First-principles data

## corundum (alumina), hafnium–hafnium defect pair ($\mathrm{Hf_{Al}}$–$\mathrm{Hf_{Al}}$), charge 0, spin 1, about Ci symmetry, nucleus: Al with 6 O at 1.83 to 1.99 Å, 2.9 Å from the atom with the most spin, mean of 2 alike
DFT-HSE06 results
remark: the ground state is unsure; the isotropic part lacks core polarization
principal ²⁷Al hyperfine value (smallest in size): 3.85 MHz
principal ²⁷Al hyperfine value (middle in size): 4.06 MHz
principal ²⁷Al hyperfine value (largest in size): 5.06 MHz

## orthorhombic dinickel silicide [Pnma, No. 62], interstitial phosphorus diffusion, at rest P takes a site of Si and pushes that atom out, at the highest saddle for diffusion along [010], P next to 5 Ni and 2 Si, host Ni displaced off the lattice sites
DFT-r2SCAN results
shortest P-Ni distance: 2.00 Å
shortest P-Si distance: 2.13 Å
distance of P from the nearest ideal Ni site (a vacated one): 1.15 Å
length of P's hop: 2.05 Å

## m-zirconia, scandium at the zirconium position, net spin 1 μB at charge 0 and 0 μB at charge -1
DD-r2SCAN results
remark: the same atoms are lower as another defect; the host also self-traps holes; such values missed their lab check
vertical photoionization energy (hole release from charge 0): 2.41 eV

## orthorhombic yttrium fluoride [Pnma, No. 62], carbon at the yttrium position
r2SCAN with HSE06 band edges results
remark: this method missed its lab check on levels
zero phonon line (electron capture at charge +1): 5.16 eV
relaxation energy (electron capture at charge +1): 4.34 eV
classical barrier to nonradiative capture (electron capture at charge +1): 0.04 eV

## Al6Re [Cmcm], 0.2 at.% excess Re
r2SCAN + dilute-defect thermodynamics results
remark: this method missed its lab check on diffusion in compounds; a lower path may exist; may depend on the cell's size
effective activation energy at 300 °C of diffusion by the divacancy, formation plus migration (along a): 6.95 eV

## hydroxylated hexagonal La2O3(0001), with 10.0 OH per nm², surface O atom (bonded to O and 3 La; 2.7 Å below the adsorbate-free surface's top heavy atom) beside reacted ClF3 (split into ClF2 (on La) and F (on La)), coverage 0.83 per nm²
r2SCAN ΔSCF on r2SCAN+rVV10 geometries results
remark: its lab check passed, but had no case like this; one of several forms of this termination; the surface is metastable, as it has a lower form; other products may be lower; a little less sure, as it converged slowly
core-level O 1s binding energy (from the vacuum level of the adsorbate-free surface, calibrated to one measured line): 535.01 eV

## P-4m2 InAlP$_{2}$ with 6.8×10²⁰ Mg atoms/cm³ occupying 6.25% of the In positions, ordered alloy, periodic array of neutral dopants, at the undoped r2SCAN lattice, no spin-orbit coupling
HSE06 on r2SCAN geometries results
remark: not checked against measurements
band velocity relative to the undoped band's (corrected for the array's band folding, at the Fermi surface): 0.99
spectral weight kept by the unfolded band (at the Fermi surface): 96 %
share of the band on Mg (at the Fermi surface): 0.6 %
share of the band on the replaced atom before doping (at the Fermi surface): 1.1 %

## bare Pd(111), surface Pd atom (bonded to H and 9 Pd, and to Si of the adsorbate; 0.1 Å above the adsorbate-free surface's top heavy atom) beside reacted SiH2Cl2 (split into Cl2Si (on Pd) and 2 × H (on Pd)), coverage 0.95 per nm²
RPBE ΔSCF on r2SCAN+rVV10 geometries results
remark: its lab check passed, but had no case like this; other products may be lower
core-level Pd 3d5/2 binding energy (from the Fermi level, calibrated to one measured line): 336.01 eV
core-level Pd 3d5/2 binding-energy shift (relative to the substrate's own line): 0.93 eV

## zinc-blende gallium arsenide, tungsten at the gallium position, charge +1, spin 1, about Td symmetry, nucleus: Ga with 4 As at 2.45 to 2.49 Å, 4.04 Å from the atom with the most spin, mean of 12 alike
PBEsol on HSE06 geometries results
remark: the isotropic part lacks core polarization
isotropic ⁶⁹Ga hyperfine coupling a: 62.9 MHz
axial ⁶⁹Ga hyperfine coupling b (A∥ = a + 2b): 3.16 MHz

## reaction RuCp2* → Ru(cyclo[CCHCHCHCH])(Cp)* + H* on Ru(10-15) precovered with 1.8 (Cp) per nm², 1.69 nm² cell
rev-vdW-DF2 results
remark: this method missed its lab check on clean surfaces' barriers; an adsorbate's ring lies on the surface, and has nearly left its metal
activation barrier from the adsorbed reactant: 0.37 eV

## baddeleyite-type hafnium oxide, tin–tungsten defect pair ($\mathrm{Sn_{Hf}}$–$\mathrm{W_{Hf}}$), charge 0, spin 1, about C1 symmetry, nucleus: Hf with 7 O at 2.05 to 2.25 Å, 3.42 Å from the atom with the most spin
r2SCAN on HSE06 geometries results
remark: hardly checked against measurements for such a metal; the isotropic part lacks core polarization
isotropic ¹⁷⁷Hf hyperfine coupling a: 8.10 MHz
axial ¹⁷⁷Hf hyperfine coupling b (A∥ = a + 2b): 0.26 MHz

## MoCl$_{5}$ adsorbed on Si-precovered Mo(321) with 5.4 Si atoms per nm², 1.11 nm² cell
rev-vdW-DF2 results
remark: an adsorbed state may be short-lived; it may split as it lands
net Bader charge on the adsorbate: -1.61 e
work function change on adsorption: 1.09 eV
highest harmonic wavenumber of the adsorbate: 345 cm-1

## a bilayer of WSiGeN4 (N-Ge-N-W-N-Si-N from the bottom) on WSi2N4 in AbBcBbA CbBaBbC stacking, sites lettered from the bottom, anions in capitals, strained to a common lattice
rev-vdW-DF2 with spin-orbit coupling results
remark: not checked against measurements
valence band maximum relative to the vacuum above (at Γ): -4.757 eV
share of the valence band maximum on layer 1 from the bottom: 98 %
share of the valence band maximum on layer 2 from the bottom: 2 %
conduction band minimum relative to the vacuum above (at K): -3.452 eV
share of the conduction band minimum on layer 1 from the bottom: 0.00 %
share of the conduction band minimum on layer 2 from the bottom: 100 %

## aqueous GeH$_{3}$-H + H2O reaction (Ge–H cleavage assisted by H$_{3}$PO$_{4}$), 3 further explicit waters, etchant at 1 mol/L, direct path with no adduct
PBE0-D3(BJ)/SMD//B3LYP-D4 results
remark: this method missed its lab check; the change with temperature is unreliable; ωB97M-V's barriers for Ge and SiGe are far above those from measured etch rates
log10 of the Eyring rate per bond in s⁻¹ (80 °C, 1 mol/L of etchant): -11.3
log10 of the Eyring rate per bond in s⁻¹ (160 °C, 1 mol/L of etchant): -8.1

## amorphous oxide of Ga and Zn in the atomic ratio 1:1, O atom (neighbours Ga at 1.84 Å (which has 4 O), Zn at 2.01 Å (4 O), Zn at 2.04 Å (4 O), Ga at 2.22 Å (5 O)), defect-free, quenched sample 7, 1 eV broadening, energy scale calibrated to ZnO's measured peak
r2SCAN with half a core hole results
remark: not checked against measurements; a learned potential made the glass
peak cross-section of the O K-edge absorption (1st of 3 peaks): 1.36 Mb
peak cross-section of the O K-edge absorption (2nd of 3 peaks): 0.56 Mb
peak cross-section of the O K-edge absorption (3rd of 3 peaks): 0.45 Mb

## Nb/Si(100)-p(2×2) (single adatom, clean surface with buckled dimers)
r2SCAN+rVV10 results
distance to the nearest Si atom (at its lowest site): 2.45 Å
height above the clean surface's outermost atom (at its lowest site): 0.40 Å
Bader charge (at its lowest site): 0.90 e
magnitude of its Hirshfeld spin moment (at its lowest site): 0.80 μB

## alpha-quartz SiO2 [P3221], Hf on Si's site next to interstitial Na, charge +1
DFT-r2SCAN results
remark: such values missed their lab check
initial-state O 1s binding-energy shift from the perfect crystal (one atom 1.3 Å from the defect's centre): 0.74 eV
initial-state O 1s binding-energy shift from the perfect crystal (one atom 2.2 Å from the defect's centre): 0.47 eV
initial-state O 1s binding-energy shift from the perfect crystal (one atom 2.4 Å from the defect's centre): 1.37 eV
initial-state Si 2p binding-energy shift from the perfect crystal (one atom 2.6 Å from the defect's centre): 0.81 eV
initial-state O 1s binding-energy shift from the perfect crystal (one atom 2.6 Å from the defect's centre): 1.15 eV
initial-state O 1s binding-energy shift from the perfect crystal (one atom 2.7 Å from the defect's centre): 0.42 eV

## hafnon (hafnium silicate), aluminum–hydrogen defect pair ($\mathrm{Al_{Si}}$–$\mathrm{H_{i}}$), charge +1, spin 1/2, about C1 symmetry, nucleus: Si with 4 O at 1.62 to 1.63 Å, 3.43 Å from the atom with the most spin
DD-PBE0 on HSE06 geometries results
remark: the isotropic part lacks core polarization
isotropic ²⁹Si hyperfine coupling a: 2.11 MHz
axial ²⁹Si hyperfine coupling b (A∥ = a + 2b): -0.36 MHz

## gaseous Sn(OAc)2, name: bis(acetato)tin
binary-encounter-Bethe (BEB) theory on Hartree-Fock orbitals with an ωB97M-V threshold results
remark: this method missed its lab check
peak total electron-impact ionization cross section: 16.7 Å²

## a Si vacancy near the interface of SiO2 on Si0.75Ge0.25(001) strained to Si, 0.9 Å into the Si0.75Ge0.25 from interface 1, at a site bonded to 2 O + 2 Si, Fermi level at the VBM of Si0.75Ge0.25, against Si
DFT-r2SCAN results
remark: one site in one model; includes a wider rearrangement of the stack; its rebonding leaves an atom further out short of a bond; not checked against measurements
formation energy (charge -2): 2.77 eV

## otherwise H-covered Si(001)-2×1, with its top layer of Ge, reaction GeH2C4H9* → GeH3* + CH2C(CH3)2(g) (β-hydride elimination; the group's β H atom goes to the Ge atom that bore the alkyl) at the two atoms of one dimer (Ge-GeH2C4H9 and Ge-H), 2.36 nm² cell
HSE06-D3(BJ)//r2SCAN+rVV10 with a CCSD(T) cluster correction results
remark: not checked against measurements
reaction energy (to the separated products): 1.22 eV
reaction energy (to the adsorbed products, before desorption): 1.00 eV
desorption energy of the gaseous product: 0.22 eV

## the first transition state in the aqueous cleavage of the Si-O bond of Si(OSiH3)2(O⁻)-OSiH3 (a cluster model of SiO2 in an alkali) by HF2⁻, 3 further explicit waters, etchant at 1 mol/L, associative path; at this point: Si-F forms
B3LYP-D4/C-PCM results
remark: continuum solvation is poor at so high a charge
Si-O distance (bond to the leaving group): 1.645 Å
magnitude of the imaginary frequency: 144 cm-1
Si-F distance (forming bond): 2.184 Å
angle between the forming bond and the bond to the leaving group: 81 degrees

## cubic beryllium telluride [F$\bar{4}$3m, No. 216], in tension along [100], other stresses relaxed
DFT-r2SCAN results
transverse strain (perpendicular to the load and to [010], at 15% tensile strain): -2.8 %
transverse strain (perpendicular to the load and to [010], at 17.5% tensile strain): -3.1 %
transverse strain (perpendicular to the load and to [010], at 20% tensile strain): -3.3 %
transverse strain (perpendicular to the load and to [010], at 22.5% tensile strain): -3.4 %
transverse strain (perpendicular to the load and to [010], at 25% tensile strain): -3.5 %
transverse strain (perpendicular to the load and to [010], at 27.5% tensile strain): -3.6 %

## β-gallium oxide, sulfur–vacancy defect pair ($\mathrm{S_{O}}$–$\mathrm{V_{O}}$), on the O site with 3 Ga neighbours at a mean 1.91 Å and the O site with 3 Ga neighbours at a mean 1.87 Å, net spin 1 μB at charge +1 and 0 μB at charge 0, in a metastable form at charge +1
HISS results
remark: one charge is never the lowest (negative U); such values missed their lab check
relaxation energy (charge +1, from the geometry of charge 0): 1.24 eV
Huang Rhys factor (charge +1, from the geometry of charge 0): 45
effective phonon energy (charge +1, along the +1/0 configuration coordinate): 23 meV
relaxation energy (charge 0, from the geometry of charge +1): 1.44 eV
Huang Rhys factor (charge 0, from the geometry of charge +1): 42
effective phonon energy (charge 0, along the +1/0 configuration coordinate): 30 meV